Co$_{2}$Fe$_{3}$Ti(PO$_{4}$)$_{6}$ in R3, No. 146
functional: r2SCAN+U
m$_{h}$ (∥ ab): 7.3 m_e
effective hole mass along the crystallographic c axis: 17 m_e

ordered Hf$_{0.5}$Zr$_{2.5}$Al in Pbam, No. 55
functional: DFT (r2SCAN)
interband imaginary permittivity ε″ at 3 eV: 14
interband imaginary permittivity ε″ at 5 eV: 5.9

B1 NdTe
functional: r2SCAN+rVV10
ratio of absorption cross-section to particle volume for a small sphere suspended in water at wavelengths of 400 to 700 nm: 26 μm²/μm³
ratio of absorption cross-section to particle volume for a small sphere suspended in water at wavelengths of 700 to 1350 nm: 19 μm²/μm³

EuAuIn$_{2}$ in Cmcm, No. 63
functional: DFT (r2SCAN)
magnetization: 0.84 T
spin polarization of the density of states at the Fermi level: 24 %

NaScCl$_{4}$ in Pbcn, No. 60
functional: r2SCAN+rVV10
shear modulus: 11.3 GPa
Young's modulus of elasticity: 29.3 GPa
ν: 0.30
density: 2.35 g/cc
incompressibility K: 23.0 GPa
elastic anisotropy index Aᵁ: 0.41

Ag$_{3}$PO$_{4}$ in R3c, No. 161
functional: DFT (r2SCAN)
n-type DOS effective mass: 0.55 m_e
effective density of states in the conduction band at 300 K: 1e+19 cm^-3
energy separation to the next conduction band: 3.23 eV
hole effective mass: 2.0 m_e
m$_{dh}$*: 4.4 m_e
N$_{v}$ at 300 K: 2.3e+20 cm^-3

Cu$_{5}$Zn in Amm2, No. 38
functional: DFT (r2SCAN)
formation energy: -0.04 eV per atom

SmCr$_{2}$Si$_{2}$ in I4/mmm, No. 139
functional: DFT (r2SCAN)
V/N: 17.5 Å^3/atom

Gd$_{3}$CoNi in C2/m, No. 12, Mössbauer hyperfine parameters of 155Gd
functional: DFT (r2SCAN)
average isomer shift relative to the SmPd$_{3}$ source: 0.07 mm/s

Rb$_{4}$Mg$_{3}$H$_{10}$ in I4/mmm, No. 139
functional: r2SCAN shifted to the HSE06 gap
absorption threshold for vertical transitions at α = 1 μm⁻¹: 4.82 eV
calculated absorption edge offset above E$_{g}$: 1.02 eV
absorption threshold for vertical transitions at α = 10 μm⁻¹: 5.25 eV
optical absorption coefficient for vertical transitions at a wavelength of 589 nm: 0.00 per μm
η$_{max}$ of an ideal 0.5 μm thick solar cell (direct transitions only): 0.0 %

La9ScSn2 in P4/mmm
functional: DFT (r2SCAN)
magnetization M: 0.00 Bohr magnetons per atom

Fe$_{2}$AsS$_{3}$ in Pm, No. 6
functional: hybrid DFT (HSE06)
calculated energy gap: 0.07 eV